Computed values

Crystal  Space group  System  experiment  Functional  Remark  Result
BaSrTi<sub>2</sub>O<sub>6</sub> (BST 50/50)  No. 123  under uniaxial strain of +1% in the [110] direction  -  DFT (PBE)  -  volume 13 Å³ per atom
LuPtSn  No. 189  +1% biaxial strain parallel to (0001)  -  SCAN  -  theoretical band gap 0.0 eV
Sn4Ge7Si  P3m1  -  -  PET-OMAD-S (machine-learned potential)  -  lowest optical phonon at the zone centre (negative if imaginary) 26.06 cm⁻¹
α-trisilicon tetranitride  -  -1% biaxial strain parallel to (0001)  -  MACE-MPA-0 (machine-learned potential)  -  energy relative to the unstrained cell 3.146 meV/atom; mean in-plane stress, positive in tension -4.753 GPa
LiV<sub>2</sub>O<sub>4</sub>  No. 11  under uniaxial strain of -1.5% in the [001] direction  -  DFT (PBE)  -  net magnetic moment 0.4 μB per atom
TaNbW<sub>5</sub>Mo  No. 160  -  -  SevenNet-l3i5 (machine-learned potential)  -  volume 17 Å³ per atom
TiVO4  Cmmm  -3% uniaxial strain along [001]  -  DFT (PBE)  -  longest distance from O to its first shell of neighbours 2.036 Å; mean transverse strain 0.958 %
SnO<sub>2</sub> (tin(IV) oxide)  No. 180  -  SnO2 (P42/mnm): electron mass 0.3 m_e (density-of-states)  r2SCAN meta-GGA  -  mean electron effective mass 0.36 electron masses
MgCoO2  P3m1  -  -  vdW-DF-cx  not the ground state  net magnetic moment 0.7 μB per atom
Fe<sub>4</sub>CoNi<sub>3</sub>  No. 99  -  -  PET-OMat-S (machine-learned potential)  -  lowest optical phonon at the zone centre (negative if imaginary) 60.22 cm⁻¹
AgInO<sub>2</sub> (silver indium oxide)  No. 99  -  -  PBE+D3  doubtful: it includes the strain energy of another functional's geometry  formation energy -0.6 eV per atom
InSbTe<sub>3</sub>  -  2D form  -  DFT (PBE)  doubtful  ionization potential 5.0 eV
PtCu2Al  R-3m  -  -  DFT (PBE)  doubtful: it includes the strain energy of another functional's geometry  formation energy -0.1 eV per atom
InAlO<sub>3</sub>  No. 161  +1.5% biaxial strain parallel to (0001)  -  DFT (PBE)  -  strain normal to the (0001) plane -0.987 %
TaAsO  No. 12  -  -  DFT (PBEsol)  -  mean distance from the As site to its first shell of neighbours 2.623 Å
ZnSiN<sub>2</sub> (zinc silicon nitride)  No. 160  -  -  DFT (PBE)  -  hole mass (harmonic mean over directions) 0.527 m_e
BaSrBi  No. 139  -1% biaxial strain parallel to (001)  -  DFT (PBEsol)  -  volume 39 Å³ per atom
HfSeTe  -  sheet  -  DFT (PBEsol)  -  mean in-plane Young's modulus of the sheet 45.76 N/m
FeCo2Pt  Pmm2  +1.6% uniaxial strain along [010]  -  DFT-LDA  -  theoretical band gap 0.0 eV
Si<sub>6</sub>C<sub>5</sub>Ge  No. 156  -  -  DFT (PBE)  doubtful  density of states within about 0.4 eV of the Fermi level 0.136 states/eV per atom
Ru4Ge3Si  R3  +1% biaxial strain in the (0001) plane  -  r2SCAN meta-GGA  -  energy relative to the unstrained cell 3.362 meV/atom; mean in-plane stress, positive in tension 3.967 GPa
Sb<sub>2</sub>Te<sub>3</sub> (diantimony tritelluride)  -  2D form  -  DFT (PBE)  -  lattice constant a 4.316 Å; mean distance to the nearest neighbour 3.054 Å; height between the outermost atoms 7.407 Å
SiGe  Cm  -1.6% biaxial strain in the (001) plane  -  GFN1-xTB (tight binding)  -  volume 23 Å³ per atom
Si3CGe2  P3m1  at 8 GPa  -  DFT (PBEsol)  -  density of states within about 0.2 eV of the Fermi level 0.199 states/eV per atom